According to PBEsol, Cs3BrI2 (P4/mmm) (+0.5% biaxial strain in the (001) plane) has an a-axis lattice constant of 4.444 Å, a cell length c of 13.26 Å, a ρ of 4.642 g/cm3, an avg. NN distance rNN of 3.821 Å, a minimum first-shell distance around Br of 3.761 Å and a first-shell Br bond distance (max.) of 3.761 Å.

At the r2SCAN level, CoNiAu2Sn4 (P2/m) shows an a-axis lattice constant of 5.296 Å, a lattice constant b of 4.122 Å, a cell length c of 7.119 Å, a ρ of 10.54 g/cm3, an avg. NN distance rNN of 2.619 Å and a conventional unit-cell parameter β of 90.07 deg.

According to r2SCAN, Si4C3Ge (P-4m2) has an a-axis lattice constant of 3.225 Å, a cell length c of 9.526 Å, a ρ of 3.703 g/cm3 and an avg. NN distance rNN of 1.964 Å.

According to PBE, SiSn (R3m) has an a-axis lattice constant of 4.249 Å, a cell length c of 53.22 Å, a ρ of 4.394 g/cm3, an avg. NN distance rNN of 2.577 Å and a smallest separation between any tin atom and another atom of 2.603 Å.